Relaxed structures from a DFT study of SiH2CH3 adsorbed on Si-terminated Mo3Si(110) precovered with 8.9 Si per nm²

They can include metastable forms and reference structures, such as a clean host or a free molecule. Learned potentials proposed many of the starting structures, and made any amorphous part.

A slab (CH5Mo48Si37), relaxed in rev-vdW-DF2 with the first 32 atoms held:
91
Lattice="11.9807 0 0 -3.9936 11.2955 0 0 0 25" pbc="T T F"
Si 5.99 0 6
Si 9.984 1.412 6
Si 1.997 2.824 6
Si 5.99 4.236 6
Si -1.997 5.648 6
Si 1.997 7.06 6
Si 5.99 8.472 6
Si -1.997 9.884 6
Mo 0.499 0.706 6.865
Mo 3.494 0.706 6.865
Mo -0.499 3.53 6.865
Mo 8.486 3.53 6.865
Mo 4.493 6.354 6.865
Mo 7.488 6.354 6.865
Mo 0.499 9.178 6.865
Mo 3.494 9.178 6.865
Mo 7.987 0.706 7.729
Mo 5.99 2.118 7.729
Mo 3.994 3.53 7.729
Mo 1.997 4.942 7.729
Mo 0 6.354 7.729
Mo -1.997 7.766 7.729
Mo 7.987 9.178 7.729
Mo 5.99 10.589 7.729
Mo 1.498 2.118 8.594
Mo 10.483 2.118 8.594
Mo 6.489 4.942 8.594
Mo 9.485 4.942 8.594
Mo 2.496 7.766 8.594
Mo 5.491 7.766 8.594
Mo -1.498 10.589 8.594
Mo 1.498 10.589 8.594
Si 0.008 0 9.442
Si 3.995 1.405 9.439
Si 3.987 5.655 9.439
Si 7.983 7.06 9.437
Si 0.002 8.477 9.438
Si 3.995 9.878 9.431
Si 7.998 2.823 9.45
Si -0.015 4.233 9.453
Mo 6.532 0.75 10.315
Mo 9.465 0.665 10.318
Mo 5.468 3.473 10.287
Mo 2.507 3.589 10.296
Mo 1.451 6.308 10.313
Mo -1.472 6.399 10.323
Mo -2.528 9.133 10.32
Mo 6.535 9.216 10.314
Mo 2.018 0.734 11.131
Mo 0.003 2.116 11.149
Mo 7.98 4.941 11.139
Mo 5.969 6.323 11.126
Mo 3.997 7.755 11.142
Mo 0.001 10.603 11.149
Mo 9.98 3.525 11.171
Mo 2 9.184 11.161
Mo 4.478 2.045 12.068
Mo 7.63 2.173 12.132
Mo 3.523 5.004 12.072
Mo 8.418 7.626 12.115
Mo -0.418 7.919 12.108
Mo 4.422 10.452 12.072
Mo 7.554 10.712 12.114
Mo 0.344 4.888 12.156
Si 2.093 2.951 12.744
Si 5.906 4.102 12.733
Si 1.949 6.935 12.734
Si 6.078 0.132 12.775
Si 9.973 1.338 12.798
Si 9.954 5.69 12.786
Si 6.076 8.559 12.766
Si -2.095 9.792 12.778
Si 3.318 0.449 13.647
Si 0.881 0.939 13.631
Si 7.082 6.121 13.637
Si 3.261 8.814 13.645
Si 0.75 9.566 13.649
Si -0.44 3.058 13.701
Si 8.409 3.989 13.697
Si 4.648 6.629 13.65
Si -0.092 6.419 14.174
Si 8.043 0.675 14.296
Si -2.174 7.751 14.286
Si 6.078 10.553 14.288
H 2.183 5.825 16.233
Si 0.784 6.343 16.351
H 1.408 8.726 16.71
H -0.041 5.328 17.078
C 0.722 8.018 17.197
H -0.294 8.437 17.16
H 1.018 7.918 18.253

A slab (CH5Mo48Si37), relaxed in rev-vdW-DF2 with the first 32 atoms held:
91
Lattice="11.9807 0 0 -3.9936 11.2955 0 0 0 25" pbc="T T F"
Si 5.99 0 6
Si 9.984 1.412 6
Si 1.997 2.824 6
Si 5.99 4.236 6
Si -1.997 5.648 6
Si 1.997 7.06 6
Si 5.99 8.472 6
Si -1.997 9.884 6
Mo 0.499 0.706 6.865
Mo 3.494 0.706 6.865
Mo -0.499 3.53 6.865
Mo 8.486 3.53 6.865
Mo 4.493 6.354 6.865
Mo 7.488 6.354 6.865
Mo 0.499 9.178 6.865
Mo 3.494 9.178 6.865
Mo 7.987 0.706 7.729
Mo 5.99 2.118 7.729
Mo 3.994 3.53 7.729
Mo 1.997 4.942 7.729
Mo 0 6.354 7.729
Mo -1.997 7.766 7.729
Mo 7.987 9.178 7.729
Mo 5.99 10.589 7.729
Mo 1.498 2.118 8.594
Mo 10.483 2.118 8.594
Mo 6.489 4.942 8.594
Mo 9.485 4.942 8.594
Mo 2.496 7.766 8.594
Mo 5.491 7.766 8.594
Mo -1.498 10.589 8.594
Mo 1.498 10.589 8.594
Si 0.006 0.005 9.439
Si 3.999 1.401 9.442
Si 3.988 5.652 9.435
Si 7.981 7.062 9.44
Si -0.001 8.483 9.432
Si 3.994 9.877 9.439
Si 7.998 2.823 9.453
Si -0.009 4.235 9.45
Mo 6.538 0.745 10.322
Mo 9.461 0.659 10.325
Mo 5.473 3.47 10.289
Mo 2.517 3.579 10.289
Mo 1.455 6.309 10.312
Mo -1.474 6.402 10.314
Mo -2.546 9.145 10.322
Mo 6.529 9.224 10.311
Mo 2.013 0.732 11.135
Mo 0.005 2.117 11.141
Mo 7.988 4.948 11.14
Mo 5.968 6.317 11.123
Mo 3.988 7.748 11.14
Mo 9.989 3.541 11.165
Mo 1.996 9.176 11.166
Mo 0.002 10.604 11.153
Mo 4.48 2.047 12.071
Mo 7.642 2.181 12.139
Mo 0.366 4.884 12.13
Mo 3.508 5.012 12.063
Mo 8.429 7.631 12.118
Mo -0.425 7.908 12.074
Mo 4.42 10.43 12.113
Mo 7.546 10.719 12.144
Si 2.087 2.95 12.739
Si 5.9 4.113 12.735
Si 6.081 8.509 12.721
Si 6.08 0.136 12.784
Si 9.988 1.392 12.78
Si -1.965 5.723 12.787
Si 1.914 6.927 12.771
Si -2.087 9.792 12.78
Si 3.338 0.44 13.649
Si 7.106 6.114 13.639
Si 4.661 6.605 13.645
Si 3.228 8.798 13.648
Si 0.898 0.927 13.652
Si -0.431 3.075 13.695
Si 8.472 4.009 13.681
Si 0.74 9.549 13.652
Si 6.006 10.581 14.165
Si 8.061 0.807 14.294
Si -0.037 6.393 14.298
Si -2.076 7.795 14.279
H 7.119 8.47 16.204
Si 6.288 9.709 16.33
H 4.111 8.548 16.681
H 7.084 10.737 17.073
C 4.651 9.366 17.181
H 4.01 10.259 17.172
H 4.827 9.076 18.228

A slab (CH5Mo48Si37), relaxed in rev-vdW-DF2 with the first 32 atoms held:
91
Lattice="11.9807 0 0 -3.9936 11.2955 0 0 0 25" pbc="T T F"
Si 5.99 0 6
Si 9.984 1.412 6
Si 1.997 2.824 6
Si 5.99 4.236 6
Si -1.997 5.648 6
Si 1.997 7.06 6
Si 5.99 8.472 6
Si -1.997 9.884 6
Mo 0.499 0.706 6.865
Mo 3.494 0.706 6.865
Mo -0.499 3.53 6.865
Mo 8.486 3.53 6.865
Mo 4.493 6.354 6.865
Mo 7.488 6.354 6.865
Mo 0.499 9.178 6.865
Mo 3.494 9.178 6.865
Mo 7.987 0.706 7.729
Mo 5.99 2.118 7.729
Mo 3.994 3.53 7.729
Mo 1.997 4.942 7.729
Mo 0 6.354 7.729
Mo -1.997 7.766 7.729
Mo 7.987 9.178 7.729
Mo 5.99 10.589 7.729
Mo 1.498 2.118 8.594
Mo 10.483 2.118 8.594
Mo 6.489 4.942 8.594
Mo 9.485 4.942 8.594
Mo 2.496 7.766 8.594
Mo 5.491 7.766 8.594
Mo -1.498 10.589 8.594
Mo 1.498 10.589 8.594
Si 0.004 0 9.437
Si 4 1.405 9.439
Si 3.992 5.655 9.439
Si 7.979 7.06 9.443
Si -0.001 8.477 9.431
Si 3.991 9.878 9.437
Si 8.002 2.827 9.453
Si -0.01 4.237 9.451
Mo 9.458 0.661 10.323
Mo 6.536 0.752 10.313
Mo 5.48 3.471 10.296
Mo 2.519 3.586 10.287
Mo 1.455 6.31 10.315
Mo -1.477 6.395 10.317
Mo -2.541 9.139 10.315
Mo 6.522 9.222 10.32
Mo 2.018 0.737 11.126
Mo 0.007 2.118 11.139
Mo 7.984 4.944 11.149
Mo 5.969 6.326 11.131
Mo 3.993 7.753 11.15
Mo -0.004 10.601 11.142
Mo 9.988 3.535 11.172
Mo 1.994 9.171 11.161
Mo 4.463 2.056 12.072
Mo 0.357 4.887 12.132
Mo 3.509 5.015 12.068
Mo 8.42 7.644 12.114
Mo -0.428 7.904 12.073
Mo 4.412 10.434 12.107
Mo 7.557 10.729 12.114
Mo 7.642 2.171 12.153
Si 6.037 0.124 12.733
Si 2.081 2.958 12.733
Si 5.894 4.109 12.744
Si 10.012 1.367 12.786
Si -1.984 5.722 12.797
Si 1.911 6.929 12.776
Si 6.089 8.562 12.778
Si -2.083 9.797 12.766
Si 0.905 0.939 13.636
Si 7.106 6.12 13.631
Si 4.667 6.613 13.647
Si 0.733 9.541 13.647
Si 3.34 0.43 13.65
Si -0.424 3.071 13.697
Si 8.431 4.001 13.696
Si 3.24 8.794 13.658
Si 8.073 0.633 14.167
Si -0.057 6.383 14.296
Si -2.085 7.801 14.289
Si 6.168 10.602 14.285
H 5.851 1.23 16.297
Si 7.255 0.713 16.361
H 8.377 2.857 16.948
H 3.255 10.611 16.894
H 9.387 1.461 17.4
C 8.357 1.845 17.377
H 7.987 1.915 18.41

A slab (CH5Mo48Si37), relaxed in rev-vdW-DF2 with the first 32 atoms held:
91
Lattice="11.9807 0 0 -3.9936 11.2955 0 0 0 25" pbc="T T F"
Si 5.99 0 6
Si 9.984 1.412 6
Si 1.997 2.824 6
Si 5.99 4.236 6
Si -1.997 5.648 6
Si 1.997 7.06 6
Si 5.99 8.472 6
Si -1.997 9.884 6
Mo 0.499 0.706 6.865
Mo 3.494 0.706 6.865
Mo -0.499 3.53 6.865
Mo 8.486 3.53 6.865
Mo 4.493 6.354 6.865
Mo 7.488 6.354 6.865
Mo 0.499 9.178 6.865
Mo 3.494 9.178 6.865
Mo 7.987 0.706 7.729
Mo 5.99 2.118 7.729
Mo 3.994 3.53 7.729
Mo 1.997 4.942 7.729
Mo 0 6.354 7.729
Mo -1.997 7.766 7.729
Mo 7.987 9.178 7.729
Mo 5.99 10.589 7.729
Mo 1.498 2.118 8.594
Mo 10.483 2.118 8.594
Mo 6.489 4.942 8.594
Mo 9.485 4.942 8.594
Mo 2.496 7.766 8.594
Mo 5.491 7.766 8.594
Mo -1.498 10.589 8.594
Mo 1.498 10.589 8.594
Si 3.999 1.408 9.434
Si 3.989 5.659 9.442
Si 7.981 7.054 9.439
Si 0 8.478 9.438
Si 3.994 9.873 9.432
Si -3.988 11.293 9.44
Si 7.996 2.824 9.451
Si -0.011 4.237 9.453
Mo 9.461 0.657 10.314
Mo 6.532 0.75 10.313
Mo 5.47 3.48 10.289
Mo 2.514 3.59 10.289
Mo 1.449 6.314 10.322
Mo -1.473 6.401 10.325
Mo -2.535 9.131 10.31
Mo 6.539 9.21 10.322
Mo 2.019 0.743 11.122
Mo 0 2.112 11.14
Mo 7.982 4.942 11.141
Mo 5.973 6.328 11.135
Mo 0.006 10.607 11.141
Mo 9.979 3.519 11.166
Mo 3.991 7.752 11.153
Mo 1.997 9.179 11.167
Mo 4.478 2.047 12.063
Mo 7.621 2.174 12.131
Mo 0.346 4.878 12.139
Mo 3.507 5.013 12.071
Mo 8.428 7.637 12.142
Mo -0.424 7.926 12.112
Mo 4.419 10.447 12.075
Mo 7.545 10.724 12.117
Si 2.087 2.946 12.735
Si 5.9 4.109 12.739
Si -2.087 9.849 12.717
Si 6.073 0.131 12.772
Si 9.953 1.337 12.787
Si -2 5.669 12.78
Si 1.907 6.924 12.784
Si 6.081 8.563 12.78
Si 3.326 0.456 13.648
Si 0.882 0.945 13.639
Si 7.089 6.131 13.648
Si 4.648 6.622 13.648
Si -0.484 3.05 13.682
Si 8.42 3.983 13.695
Si 3.249 8.809 13.653
Si 0.759 9.559 13.66
Si -2.007 7.782 14.157
Si 8.026 0.667 14.298
Si -0.075 6.255 14.295
Si 6.071 10.559 14.28
H -3.05 9.929 16.214
Si -2.285 8.646 16.32
H 7.771 7.19 16.919
H -0.922 8.927 16.872
H 9.312 6.435 17.402
C 8.762 7.386 17.354
H 8.619 7.758 18.379

A slab (CH5Mo48Si37), relaxed in rev-vdW-DF2 with the first 32 atoms held:
91
Lattice="11.9807 0 0 -3.9936 11.2955 0 0 0 25" pbc="T T F"
Si 5.99 0 6
Si 9.984 1.412 6
Si 1.997 2.824 6
Si 5.99 4.236 6
Si -1.997 5.648 6
Si 1.997 7.06 6
Si 5.99 8.472 6
Si -1.997 9.884 6
Mo 0.499 0.706 6.865
Mo 3.494 0.706 6.865
Mo -0.499 3.53 6.865
Mo 8.486 3.53 6.865
Mo 4.493 6.354 6.865
Mo 7.488 6.354 6.865
Mo 0.499 9.178 6.865
Mo 3.494 9.178 6.865
Mo 7.987 0.706 7.729
Mo 5.99 2.118 7.729
Mo 3.994 3.53 7.729
Mo 1.997 4.942 7.729
Mo 0 6.354 7.729
Mo -1.997 7.766 7.729
Mo 7.987 9.178 7.729
Mo 5.99 10.589 7.729
Mo 1.498 2.118 8.594
Mo 10.483 2.118 8.594
Mo 6.489 4.942 8.594
Mo 9.485 4.942 8.594
Mo 2.496 7.766 8.594
Mo 5.491 7.766 8.594
Mo -1.498 10.589 8.594
Mo 1.498 10.589 8.594
Si 3.999 1.407 9.435
Si 3.99 5.659 9.442
Si 7.981 7.056 9.441
Si -0.001 8.479 9.438
Si 3.994 9.872 9.431
Si -3.987 11.293 9.441
Si 7.996 2.825 9.451
Si -0.011 4.236 9.45
Mo 9.461 0.657 10.313
Mo 6.531 0.75 10.312
Mo 5.47 3.481 10.289
Mo 2.516 3.588 10.287
Mo 1.45 6.315 10.318
Mo -1.474 6.402 10.324
Mo -2.535 9.131 10.316
Mo 6.539 9.21 10.323
Mo 2.018 0.741 11.123
Mo 0 2.111 11.139
Mo 7.984 4.944 11.143
Mo 5.976 6.329 11.137
Mo 0.005 10.606 11.142
Mo 9.979 3.52 11.165
Mo 3.992 7.752 11.152
Mo 1.996 9.179 11.166
Mo 4.478 2.047 12.063
Mo 7.618 2.176 12.128
Mo 0.351 4.876 12.128
Mo 3.51 5.011 12.069
Mo -0.423 7.924 12.113
Mo 4.415 10.447 12.072
Mo 7.542 10.725 12.12
Mo 8.428 7.638 12.156
Si 2.089 2.948 12.734
Si 5.901 4.109 12.74
Si -2.086 9.849 12.729
Si 6.07 0.13 12.772
Si 9.949 1.338 12.784
Si -1.992 5.673 12.78
Si 1.911 6.921 12.78
Si 6.077 8.561 12.781
Si 3.322 0.457 13.646
Si 0.87 0.964 13.628
Si 4.649 6.62 13.649
Si -0.504 3.066 13.676
Si 8.437 3.978 13.691
Si 7.092 6.122 13.656
Si 3.25 8.808 13.651
Si 0.765 9.552 13.659
Si -2.011 7.779 14.166
Si 8.015 0.678 14.297
Si -0.054 6.247 14.286
Si 6.046 10.562 14.269
H -2.704 10.803 16.304
Si -1.994 8.417 16.429
H 7.873 9.735 16.555
H -0.551 8.662 16.747
C -3.058 9.907 16.836
H -2.455 7.212 17.184
H -3.017 10.109 17.917
